Simulation summary

[HSE06 on r2SCAN geometries] amorphous InGaZnO4 of low density (5.24 g/cm³), In atom (neighbours O at 2.07, 2.14, 2.16, 2.20, 2.28 and 2.60 Å; nearest metal Ga at 2.88 Å; 3.92 Å from the defect) at an O vacancy (charge +2; the missing O was bonded to 1 In, 1 Ga and 1 Zn; nearest metals Zn at 2.2 Å, Ga at 3.0 Å, Zn at 3.4 Å, In at 3.4 Å and Zn at 3.4 Å) (remark: such values missed their lab check, which had only other elements; a learned potential made the glass; the structure isn't a minimum in HSE06; includes a lasting rearrangement of the glass; the sign means little, as η is near 1): C_Q(¹¹⁵In) = -317 MHz, quadrupolar asymmetry parameter ηQ = 0.94